Simulation summary

hydroxylated monoclinic HfO₂ (-111) surface with 2.3 terminal OH/nm² and 2.3 bridging OH/nm², etch step *Hf + *OH + HF(g) + H2O(g) → *Hf-F + H2O(g) + H2O(g) (HF turning OH into H2O, with H2O as the proton's relay), in-plane supercell area: 1.31 nm2 | rev-vdW-DF2//r²SCAN+rVV10 (remark: not checked against measurements; a better way to the gas may need less) | desorption energy of the two gaseous products together 2.21 eV
hydroxylated (101) face of α-cristobalite (SiO₂) bearing 4.9 Q³ silanols per nm², etch step (*O)SnF3 + HF(g) + H2O(g) → *OH + H2O(g) + SnF4(g) (HF breaking the last Sn-O back bond, with H2O as the proton's relay; once the site has reacted with 2 HF; Sn in place of the reacting Si atom; the site also has a dative bond to *OH), lateral cell size: 1.63 nm² | RPBE//r²SCAN+rVV10 (remark: not checked against measurements; a better way to the gas may need less; other bonds change too) | desorption energy E_des of both gas-phase products 0.29 eV
GaAs(110), with one OH on each top Ga and one H on each top As, etch step *Ga + *OH + HF(g) + H2O(g) → *Ga-F + H2O(g) + H2O(g) (HF turning OH into H2O, with H2O as the proton's relay), in-plane supercell area: 1.35 nm2 | RPBE//r²SCAN+rVV10 (remark: not checked against measurements; a better way to the gas may need less; the surface is metastable, as it has a lower form) | desorption energy of the two gaseous products together 0.60 eV
Si(111) terminated with one H per outermost Si atom, etch step (*Si)SiF3 + HF(g) + H2O(g) → *SiH + H2O(g) + SiF4(g) (HF breaking the last Si-Si back bond, with H2O as the proton's relay; once the site has reacted with 2 HF), in-plane supercell area: 1.15 nm2 | RPBE//r²SCAN+rVV10 (remark: not checked against measurements; a better way to the gas may need less; the product probably lies well above its usual form) | desorption energy of the two gaseous products together -0.38 eV